First-principles data

Compound, Space group, System, Theory, Remark, Result
N-niobium pentoxide, -, positive charge carriers (holes), HSE06 + spin-orbit coupling, "The holes are so heavy that they may hop rather than move in bands, which the calculation assumes", S at carrier concentration 1e+18 cm⁻³ and T = 300 K 720 μV/K; S at carrier concentration 1e+19 cm⁻³ and T = 300 K 522 μV/K; S at carrier concentration 1e+20 cm⁻³ and T = 300 K 322 μV/K; S at carrier concentration 1e+21 cm⁻³ and T = 300 K 111 μV/K
LiSr3Be3(BO3)3F4, R3m, -, r²SCAN, -, mean Li on-site force constant 78 N/m; mean Sr on-site force constant 110 N/m; mean Be on-site force constant 292 N/m; mean B on-site force constant 650 N/m; mean O on-site force constant 362 N/m; mean F on-site force constant 110 N/m
KCuSe, P63/mmc, -, HSE06, -, ε∞ 5.25; real part of the refractive index 2.29; Δn 0.570; normal-incidence reflectivity from ε∞ 0.154; αel 10.1 Å³ per formula unit
SbSe, Imm2, mobile electrons, r2SCAN + spin-orbit coupling, "The undoped crystal's own electrons and holes change the coefficient by 10 μV/K or more up to 10¹⁹ per cm³ at 300 K, up to 10²⁰ at 600 K and up to 10²⁰ at 900 K, and the second set's often at heavier doping and lower temperature too. Those values, of which some even have their sign reversed, hang on the overlap, and on giving electrons and holes the same relaxation time. r2SCAN can close a real gap. HSE06 gives these bands a gap of 0.02 eV", S at carrier concentration 1e+18 cm⁻³ and T = 600 K 1 μV/K; S at carrier concentration 1e+19 cm⁻³ and T = 600 K -18 μV/K; S at carrier concentration 1e+20 cm⁻³ and T = 600 K -134 μV/K; S at carrier concentration 1e+21 cm⁻³ and T = 600 K -61 μV/K
Bi2Mg4O9, P-3c1, holes, r2SCAN + spin-orbit coupling, "The holes are so heavy that they may hop rather than move in bands, which the calculation assumes", S at carrier concentration 1e+18 cm⁻³ and T = 600 K 833 μV/K; S at carrier concentration 1e+19 cm⁻³ and T = 600 K 635 μV/K; S at carrier concentration 1e+20 cm⁻³ and T = 600 K 437 μV/K; S at carrier concentration 1e+21 cm⁻³ and T = 600 K 240 μV/K
ordered GaAs0.875P0.125, F-43m, at 600 K, r²SCAN, -, size of cubic forces relative to harmonic forces in per cent for classical thermal motion 22; % of heat-carrying phonon scattering from 4ph processes 15
AgScP2Se6, P-31c, positive charge carriers (holes), HSE06 + spin-orbit coupling, -, S at carrier concentration 1e+18 cm⁻³ and T = 600 K 751 μV/K; S at carrier concentration 1e+19 cm⁻³ and T = 600 K 552 μV/K; S at carrier concentration 1e+20 cm⁻³ and T = 600 K 354 μV/K; S at carrier concentration 1e+21 cm⁻³ and T = 600 K 162 μV/K
half-Heusler ScNiSb, F-43m, -, r²SCAN, -, static k value 20.7
BaAg2SnSe3S, P1, -, r2SCAN+rVV10, -, energy above the ground-state hull 4 meV per atom; cohesive energy (E_coh) 3.78 eV per atom; density ρ 5.69 g/cc; formation energy with SOC -0.875 eV per atom
rhombohedral barium bismuthate, -, XPS Ba 3d5/2 signal, HSE06, -, BE relative to the VBM 775.02 eV
SrTiTeO6, P312, -, r²SCAN, -, average vibrational frequency of the strontium atoms 124 cm⁻¹; average vibrational frequency of the titanium atoms 314 cm⁻¹; average vibrational frequency of the tellurium atoms 248 cm⁻¹; average vibrational frequency of the oxygen atoms 456 cm⁻¹
ScAsS3, Pnma, -, HSE06 + spin-orbit coupling, -, undoped Seebeck coefficient at 900 K -565 μV/K
Zr3Rh4, R-3, -, r²SCAN, -, (1/ρ)(dρ/dT) at 300 K 0.35 % per K; resistivity ρ at T = 77 K 28 μΩ·cm; electrical resistivity ρ at 300 K of a 8 nm wire oriented along the most favourable of the three axes 140 μΩ·cm; 300 K current-weighted mean free path of conduction electrons 2.0 nm; Drude relaxation time at 300 K 5.5 fs; carrier thermal conductivity at 300 K according to the Wiedemann–Franz law 5.4 W/mK
wurtzite indium phosphide, -, positive charge carriers (holes), HSE06 + spin-orbit coupling, -, S at carrier concentration 1e+18 cm⁻³ and T = 300 K 470 μV/K; S at carrier concentration 1e+19 cm⁻³ and T = 300 K 283 μV/K; S at carrier concentration 1e+20 cm⁻³ and T = 300 K 127 μV/K; S at carrier concentration 1e+21 cm⁻³ and T = 300 K 42 μV/K
Sr(BF4)3, P6_3/m, -, r²SCAN, -, average vibrational frequency of the strontium atoms 119 cm⁻¹; average vibrational frequency of the boron atoms 758 cm⁻¹; average vibrational frequency of the fluorine atoms 322 cm⁻¹
Cu2MnSiSe4, Pmn21, -, r2SCAN and HSE06, -, band center of the strongest IR absorption 385 cm⁻¹; intensity of the strongest infrared line 346 km/mol; sum of IR intensities 1422 km/mol; largest ωLO among the polar modes 425 cm⁻¹